DFT results

Compound & Symmetry & Case & Method & Remark & Result \\
\hline
Sr3InO & P63/mmc, hexagonal & - & GGA-PBEsol & - & volume 28 Å³ per atom \\
Ca3Ag2Ge4 & C2/m, monoclinic & (010)-oriented surface, t_film = 4.4 Å & DFT-LDA & doubtful: it includes the strain energy of another functional's geometry & surface energy 1.1 J/m² \\
LiSc2RuO6 & P21/c & - & HSE06 hybrid DFT & not the ground state & theoretical widest gap near the Fermi level 2.081 eV; theoretical gap between filled and empty levels 2.081 eV; largest spin moment on one atom 1.828 μB \\
SrTiF6 & R-3m, rhombohedral & - & HSE06 hybrid DFT & - & volume 13 Å³ per atom \\